Computed values

PBEsol on HSE06 geometries gives the complex formed by a Hf dopant on an Al site and a Cl dopant on an O site in sapphire (alumina) (charge +1, spin 1/2, about C1 symmetry, nucleus: O with 3 Al at 1.81 to 1.96 Å and 1 Hf at 2.01 Å, 2.01 Å from the atom with the most spin) an isotropic part of the ¹⁷O hyperfine tensor of 2.76 MHz, a ¹⁷O dipolar hyperfine coupling T (A∥ = a_iso + 2T) of -6.37 MHz, a ¹⁷O nuclear quadrupole coupling e²Qq/h of 2.01 MHz and a ∫(ρ↑ − ρ↓) dV over the atom's Voronoi cell of 0.066 electrons.
HSE predicts that the complex formed by a S dopant on an O site and a C dopant on a Si site in α-quartz silica (P3221) (charge -1, spin 1/2, about C1 symmetry, nucleus: O with 1 C at 1.36 Å and 1 Si at 1.63 Å, 1.36 Å from the atom with the most spin) (remark: a lower, rearranged state exists) has an isotropic part of the ¹⁷O hyperfine tensor of -11.7 MHz, a ¹⁷O dipolar hyperfine coupling T (A∥ = a_iso + 2T) of -17.6 MHz, a ¹⁷O nuclear quadrupole coupling e²Qq/h of -9.16 MHz, an EFG asymmetry parameter η of 0.40, a ∫(ρ↑ − ρ↓) dV over the atom's Voronoi cell of 0.091 electrons and an atomic s spin population ρs (PAW sphere) of 0.002 electrons.
PBEsol on HSE06 geometries predicts that Ga on Zr's site next to Ta on Zr's site in monoclinic ZrO2 (P21/c) (charge +1, spin 1/2, about C1 symmetry, nucleus: O with 1 Ga at 1.91 Å and 2 Zr at 2.04 to 2.15 Å, 2.74 Å from the atom with the most spin) (remark: a lower, rearranged state exists) has an isotropic part of the ¹⁷O hyperfine tensor of -4.18 MHz, a ¹⁷O dipolar hyperfine coupling T (A∥ = a_iso + 2T) of -9.63 MHz, a ¹⁷O nuclear quadrupole coupling e²Qq/h of -1.91 MHz and a ∫(ρ↑ − ρ↓) dV over the atom's Voronoi cell of 0.061 electrons.
r²SCAN on HSE06 geometries predicts that the complex formed by a Ti dopant on a Hf site and a Mg dopant on a Hf site in polar orthorhombic hafnium oxide (Pca21) (charge -1, spin 1/2, about C1 symmetry, nucleus: O with 3 Hf at 2.03 to 2.22 Å, 2.58 Å from the atom with the most spin) (remark: this charge is never the stable one; the electron may be partly the host's own; in a test radical the isotropic part was over 25% off the all-electron value) has an isotropic part of the ¹⁷O hyperfine tensor of -17.5 MHz and a ¹⁷O dipolar hyperfine coupling T (A∥ = a_iso + 2T) of -15.3 MHz.
PBEsol on HSE06 geometries predicts that Si on Hf's site next to interstitial O in HfZrO4 (Pc) (polar orthorhombic phase, Hf and Zr in alternate (001) planes, charge -1, spin 1/2, about C1 symmetry, nucleus: O with 2 Zr at 2.03 to 2.18 Å and 1 Hf at 2.12 Å, 4.57 Å from the atom with the most spin) (remark: this charge is never the stable one) has an isotropic part of the ¹⁷O hyperfine tensor of -3.96 MHz, a ¹⁷O dipolar hyperfine coupling T (A∥ = a_iso + 2T) of -4.27 MHz, a ¹⁷O nuclear quadrupole coupling e²Qq/h of 1.20 MHz and a ∫(ρ↑ − ρ↓) dV over the atom's Voronoi cell of 0.026 electrons.
r²SCAN on HSE06 geometries predicts that a Fe dopant on a Ge site in rutile germanium dioxide (P42/mnm) (charge 0, spin 1, about D2h symmetry, nucleus: O with 3 Ge at 1.87 to 1.93 Å, 4.31 Å from the atom with the most spin, mean of 2 alike) (remark: in a test radical the isotropic part was over 25% off the all-electron value) has an isotropic part of the ¹⁷O hyperfine tensor of 0.33 MHz and a ¹⁷O dipolar hyperfine coupling T (A∥ = a_iso + 2T) of 0.21 MHz.
r²SCAN on HSE06 geometries gives Co on Hf's site in HfSiO4 (I41/amd) (charge -3, spin 1, about C2v symmetry, nucleus: O with 1 Si at 1.60 Å, 1 Hf at 2.00 Å and 1 Co at 2.25 Å, 2.25 Å from the atom with the most spin, mean of 2 alike) (remark: in a test radical the isotropic part was over 25% off the all-electron value) an isotropic part of the ¹⁷O hyperfine tensor of -10.6 MHz and a ¹⁷O dipolar hyperfine coupling T (A∥ = a_iso + 2T) of -2.28 MHz.
DD-PBE0 on HSE06 geometries gives an Ag dopant on a Ga site in β-gallium oxide (charge 0, spin 1, on the Ga site with 6 O at a mean 2.00 Å, about Cs symmetry, nucleus: O with 3 Ga at 1.87 to 2.08 Å and 1 Ag at 2.12 Å, 2.12 Å from the atom with the most spin) an isotropic part of the ¹⁷O hyperfine tensor of -31.6 MHz, a ¹⁷O dipolar hyperfine coupling T (A∥ = a_iso + 2T) of -16.3 MHz, a ¹⁷O nuclear quadrupole coupling e²Qq/h of 2.05 MHz and a ∫(ρ↑ − ρ↓) dV over the atom's Voronoi cell of 0.184 electrons.
HSE predicts that B on Mg's site next to a vacancy of O in MgO (Fm-3m) (charge 0, spin 1/2, about Cs symmetry, nucleus: O with 6 Mg at 2.05 to 2.12 Å, 4.18 Å from the atom with the most spin, mean of 2 alike) has an isotropic part of the ¹⁷O hyperfine tensor of -22.1 MHz, a ¹⁷O dipolar hyperfine coupling T (A∥ = a_iso + 2T) of -2.22 MHz, a ¹⁷O nuclear quadrupole coupling e²Qq/h of -0.14 MHz, an EFG asymmetry parameter η of 0.31, a ∫(ρ↑ − ρ↓) dV over the atom's Voronoi cell of 0.017 electrons and an atomic s spin population ρs (PAW sphere) of 0.002 electrons.